Calculated properties

Compound	Symmetry	Functional	Remark	ΔH$_{f}$ [eV atom⁻¹]
Hg$_{2}$Zn$_{2}$Se$_{3}$Te	Pm	PET-OMAD-S (machine-learned potential)	-	-0.36
ordered Ta$_{0.5}$Nb$_{0.5}$S$_{4}$	P422	PBEsol	doubtful: it includes the strain energy of another functional's geometry	-0.67
WHfS$_{4}$	P$\bar{3}$m1	PBE	doubtful: it includes the strain energy of another functional's geometry	-1.08
Sr$_{2}$PdHgO$_{4}$	P4/mmm	SevenNet-0 (machine-learned potential)	-	-1.52